Computed values

According to HSE, Hg2Cd2ZnTe5 (I-4m2, No. 119) has a calculated E_g^dir of 0.88 eV. At the r2SCAN+rVV10 level, the LiGe3SbTe5 (0001) surface (R3m, No. 160) (remark: may be polar) shows a specific surface energy of 0.52 J/m². At the r2SCAN+rVV10 level, CaGaGe (P63/mmc) shows a shear modulus of 39 GPa and a modulus of elasticity of 95 GPa. According to r2SCAN+rVV10, Zn2BeO3 (Imm2, No. 44) has an average volume per atom of 9.9 Å3/atom. According to GGA-PBEsol, MnNi4 (I4/m, No. 87) has a calculated VBM–CBM gap of 0.00 eV. At the r²SCAN level, the (11-20) surface of MgSnO3 (R3c) shows an ionization potential (IP) of 7.04 eV. According to r2SCAN+rVV10, SrLaBi (I4/mmm, No. 139) has an average volume per atom of 36.1 Å3/atom. According to r2SCANh, Ag16Al15BSe8S24 (P1) has a calculated VBM–CBM gap of 2.94 eV. According to r²SCAN, Sr4Pd5Zn3 (P-6m2, No. 187) has an average volume per atom of 23.9 Å3/atom. At the GGA-PBEsol level, Ti3Se4 (P63/m, No. 176) shows a magnetic moment per atom of 0.00 μB/atom. According to r²SCAN, La3YO6 (R-3) has a depth of the hole polaron level of 1.23 eV and a self-trapping energy E_ST of a hole of 0.516 eV. At the r²SCAN level, SrGe4O9 (P321, No. 150) shows a ΔH_f of -2.08 eV per atom. In the lab, Mg (hcp, P63/mmc) shows a density of 1.7 g/cm³ (293 K) and a cohesive energy of 1.53 eV per atom (0 K). At the r²SCAN level, Mg (magnesium) (P-6m2, No. 187) (nonmagnetic calculation) shows a density of 1.75 g/cc, a cohesive energy E_c of 1.69 eV per atom and a total DOS at the Fermi energy of 0.339 per eV per atom. At the r²SCAN level, Zr3TiAs4 (P3m1, No. 156) shows a magnetic moment per atom of 0.00 μB/atom. According to r²SCAN, MgHf3N4 (R-3m, No. 166) has a shear modulus of 158 GPa and a modulus of elasticity of 387 GPa. According to r²SCAN, the (100) surface of NaGeSbO5 (C2/c) has a specific surface energy of 1.16 J/m².